* Au6NiPd3 in C2/m: r2SCAN cell volume per atom 16.1 Å³/atom
* Al3Cu4FeO8 in P-3m1: r²SCAN+U E_form -2.09 eV atom⁻¹
* Co3S5Ti in P-3m1: r²SCAN+rVV10 cell volume per atom 14.6 Å³/atom
* CsF13Zr3 in P63mc, (10-10) facet: r²SCAN+rVV10 surface energy 0.51 J/m2
* AlGeSe in R-3m: r²SCAN+rVV10 rigidity modulus 23 GPa, Young's modulus E 57 GPa
* FePdSnGeS4 in Pc: r²SCAN+rVV10 cell volume per atom 17.7 Å³/atom
* ZrO2 in P21/m, no spin: r²SCAN+rVV10 mass per unit volume 5.83 g/cm^3, cohesive energy (E_coh) 7.67 eV atom⁻¹ [measured: ZrO2 (phase not stated): density 5.89 g/cm³, cohesive energy 7.573 eV per atom (heats of formation)]
* Fe6MoTi2 in P63/mmc: r2SCAN cell volume per atom 13.1 Å³/atom
* FeO6SnTi in P-1: r²SCAN+U+rVV10 E_form -2.17 eV atom⁻¹
* MnCuZnP2 in P21/c: r²SCAN+rVV10 mass per unit volume 6.06 g/cm^3, ΔE vs. competing phases 86 meV atom⁻¹, cohesive energy (E_coh) 3.55 eV atom⁻¹, D(E_F) 0.32 per eV per atom
* CuLiMn3Se4 in P-43m: r2SCAN E_form -0.83 eV atom⁻¹
* Bi2CoSnO6 in P21: r²SCAN+U+rVV10 largest atomic magnetic moment 2.61 Bohr magnetons, magnetic polarization J 0.00 T, energy change from FM to the most stable non-FM ordering -14 meV per magnetic atom